Within DFT-r2SCAN, substitutional Cd on the Al site (Cd_Al) in ordered ZrIn0.5Al0.5 (space group I4/mmm) (substitution level 1/8) is found to have a density of states within about 0.4 eV of the Fermi level of 0.639 states/eV per atom. An atomically thin sheet of PtTeCl2 (space group P-1) (1L) was studied in r²SCAN+rVV10, where its formation energy equals -0.57 eV per atom. Within BLYP, TiWMn4 (space group F-43m) is found to have a density of states within about 0.4 eV of the Fermi level of 1.436 states/eV per atom. Within DFT-r2SCAN, Ir substituting for Pt (next to 12 Pt) in RhPt4 (space group R-3m) (1 in 28) is found to have a lattice constant a of 2.766 Å, a lattice constant c of 33.85 Å, a mean distance from the doped site to its 12 nearest neighbours of 2.766 Å and a change in volume per atom of -0.230 %.